Computed values

WH₄(O)···SiH₃F product complex formed by gas-phase ligand exchange between WH₃(O)F and SiH₄, singlet state; ωB97X-V; distance between the W and F atoms whose bond is broken in the reaction: 3.91 Å; W–F Mayer BO (bond cleaved in the reaction): 0.00; distance between the Si and H atoms whose bond is broken in the reaction: 1.89 Å; Si–H Mayer BO (bond cleaved in the reaction): 0.31; W-H bond distance (bond that forms during the reaction): 1.77 Å; bond order (Mayer) of the W–H bond formed on going from reactants to products: 0.62
gas-phase ion-pair formation e⁻ + GaMe2(iPr-amd) → GaMe(iPr-amd)⁺ + CH3⁻ + e⁻, iPr-amd: N,N'-diisopropylacetamidinato; r2SCAN-D4//ωB97X-D3(BJ) (remark: not checked against measurements); 0 K thermochemical threshold energy: 8.31 eV
monoclinic ZrO₂ (space group P2₁/c, No. 14), point defect Cl_{O}, 3-fold Zr-coordinated O site, mean distance 2.09 Å, total magnetic moment 1 μB for q = 0 and 0 μB for q = -1; HSE06 (remark: the host also self-traps holes; such energies were too low in their lab check); vertical PL energy, valence band hole captured by the defect at q = -1: 4.52 eV
GaAlAs₂:Zn (P-4m2, [Zn] = 3.4×10²⁰ cm⁻³, 3.12% of Ga sites), ordered-alloy model without spin-orbit coupling, periodic arrangement of neutral dopant atoms, undoped bulk r2SCAN cell dimensions; TASK on r2SCAN geometries (remark: the same calculation in HSE06 missed its lab check); Drude effective mass for an equal density of holes in the rigid bands of the undoped host: 0.464 m0; unscreened plasma energy of the undoped host in the rigid-band approximation at the same hole concentration: 1.01 eV
ordered Hf₀.₅Zr₀.₅O₂ (space group Pc, No. 7), nearest-neighbor Ga_{Hf}–Ta_{Hf} pair, polar orthorhombic phase, Hf and Zr in alternate (001) planes, charge -1, spin 1/2, about C1 symmetry, nucleus: Zr with 7 O at 2.08 to 2.29 Å, 3.39 Å from the atom with the most spin; PBEsol on HSE06 geometries (remark: hardly checked against measurements for such a metal; the isotropic part is numerically unsure by about 3 MHz; the isotropic part lacks core polarization); isotropic component of the ⁹¹Zr hyperfine tensor: -3.06 MHz
BN (space group F4̄3m, No. 216), point defect B_{N}, net magnetization 1 μB (q = -1), 0 μB (q = -2); r²SCAN (remark: the carrier changes its orbital on the way; such barriers missed their lab check, and real ones can be far lower); height of the crossing point above the initial-state minimum in the configuration coordinate diagram, electron capture at q = -1: 0.29 eV; Marcus-theory energy barrier to electron capture, initial charge -1: 0.32 eV; Marcus activation energy for hole capture by the defect in charge state -2: 2.18 eV
clean rutile TiO₂(110) slab, ordered monolayer of the carboxylic acid C11H5F17O2 (R-COOH → RCOO* + H*, R = 1H,1H,2H,2H-perfluorodecyl, H* on a surface anion), 2.09 molecules/nm², 2 per cell; r2SCAN+rVV10 on rev-vdW-DF2 geometries (remark: this kind of calculation missed its lab check; sensitive to the slab's thickness; such changes were mostly too negative); ΔΦ (vacuum level shift, no band bending): -0.63 eV
unmodified α-Al₂O₃(0001) surface, top Al atom (originally bonded to 3 O) carrying 3 Cl and 1 NMe3 (the surface has 3 H on its O atoms), 1.37 nm² slab cell; r2SCAN+rVV10 (remark: a state may be metastable); q_Bader(Al): 2.50 e; net Bader charge of all ligands: -2.50 e; outward movement of the Al atom: 1.90 Å; shortest Al–surface bond length: 1.79 Å; Nb(Al–surface), remaining: 1